First-principles data

r²SCAN run on TaRu6Al5 (Cmmm) finished: ratio of the second-largest to the largest principal plasma energy = 0.95, solar absorptance α_s (flat surface) = 46 %, light transmittance τ_v of a layer of thickness 200 nm under daylight illumination = 0.00 %, plasmonic FOM (−Re ε/Im ε) at 555 nm = 0.00, optical reflectivity at a wavelength of 555 nm = 35 %, reflectivity difference ΔR between polarisations at λ = 555 nm = 4 points
r²SCAN run on GaPSe2S2 (C2), (100) surface finished: surface energy = 0.34 J m⁻²
r²SCAN run on La4Ni3O10 (I4/mmm), (110) surface finished: vacuum work function = 5.06 eV
r²SCAN run on perovskite NaSbO₃ finished: theoretical density = 5.67 g/cm³, signed distance to the hull of all other phases (positive above) = 49 meV per atom, cohesive energy E_c = 4.17 eV/atom [measured: NaSbO3 (R-3): density 4.8 g/cm³ (powder, commercial grade, about 95% pure)]
r2SCAN+rVV10 run on As2TeSe2 (R3m), (01-18) surface finished: surface energy = 0.32 J m⁻²
r²SCAN run on Ti3GeO8 (C222), (101) surface finished: VBM depth below vacuum = 7.43 eV
r2SCAN with the gap of HSE06, with independent particles run on orthorhombic Cu2 Na1 O2 (Pnma) finished: film k at 365 nm = 0.41, refractive index n of the film at 365 nm = 2.65
r²SCAN run on orthorhombic Ho3 I1 O4 (Cmcm) (remark: 4f levels left out) finished: theoretical band gap E_g = 4.90 eV
r2SCAN+rVV10 run on orthorhombic P3 S1 Sc4 (Cmmm) finished: theoretical density = 3.44 g/cm³, signed distance to the hull of all other phases (positive above) = 2 meV per atom, cohesive energy E_c = 5.70 eV/atom, N(E_F) = 0.21 per eV per atom
Boltzmann equation in r2SCAN, with Pt's mass set to 95.6 run on rhombohedral F6 Ni1 Pt1 (R3̄), temperature: 300, mass of: Pt, mass: 95.6 (remark: without scattering by spins) finished: κ_L along b at room temperature (r2SCAN, phonon BTE, modified mass for one element) = 10.78 W/m-K, c-axis lattice thermal conductivity at room temperature from the Boltzmann transport equation in r2SCAN with the atomic mass of one element altered = 15.73 W/m-K
PBEsol, with HSE06's band energies run on tetragonal K1 Mg1 P1 (P4/nmm) finished: weighted electron mobility μ(m*_DOS/m_e)^(3/2) = 22 cm²/Vs, hole mobility weighted by the density-of-states effective mass to the power 3/2 = 36 cm²/Vs, hole mobility perpendicular to the c axis in a tetragonal, trigonal or hexagonal crystal = 17 cm²/Vs, c-axis electron mobility (tetragonal, trigonal or hexagonal) = 170 cm²/Vs, ambipolar mobility μ_a = 22.7 cm²/Vs
r2SCAN+rVV10 run on RbY3Te4 (P63/mmc) finished: photon-energy span of the optically clear window above the lowest-lying plasmon mode = 0.17 eV, spectral width of the hyperbolic region = 0.53 eV, C* = 19, CIE L* = 45, a* (redness/greenness) = 2, b* (yellowness/blueness) = -19
r²SCAN run on cubic Ca1 F6 Sn1 (Fm3̄m) finished: theoretical density = 3.03 g/cm³, signed distance to the hull of all other phases (positive above) = -88 meV per atom, cohesive energy E_c = 4.62 eV/atom
r²SCAN run on hexagonal Ca3 N3 Rh1 (P6₃/m) finished: shear modulus = 40 GPa, Young's modulus = 103 GPa
DD-r2SCANH with spin-orbit coupling run on orthorhombic In2 O4 Sr1 (Pnma) finished: minimum direct energy gap less the fundamental gap with the dielectric-dependent hybrid DD-r²SCANH = 0.06 eV
DD-r2SCANH with spin-orbit coupling run on tetragonal Cl1 F2 I1 Pb2 (P4/nmm) finished: minimum direct energy gap less the fundamental gap with the dielectric-dependent hybrid DD-r²SCANH = 0.00 eV